Calculated properties

Formula & Space group & Case & Theory & Remark & Result \\
\hline
VSi$_{2}$ & P6$_{2}$22 & bromine trapped by the silicon vacancy, Br with 5 V and 9 Si neighbors & r2SCAN meta-GGA & - & ħω_min of the three Br normal modes (frozen host) 25 meV; Br vibrational energy ħω (middle of three modes, frozen host lattice) 25 meV; ħω_max of the three Br modes (fixed host) 27 meV \\
porous organosilicate glass (SiCOH) with two methyl groups to three Si (modelled as Si27C18O45H54) & - & reaction Si-CH3 + H2S → Si-SH + CH4 of one molecule with one Si-CH3 bond, at one 1.84 Å bond picked for a low transition state, with the attacked Si bonded to 3 O and 1 C, and the leaving C to 3 H and 1 Si at angles of 111°, 111° and 111° to the bond & PBE0-D3(BJ) on r2SCAN+rVV10 geometries & the same calculation in r2SCAN+rVV10 missed its lab check on reaction energies; the glass is a bond-switching model & reaction energy (relative to the gas-phase molecule and pristine glass, by-product in the gas phase, negative if exothermic) -0.69 eV \\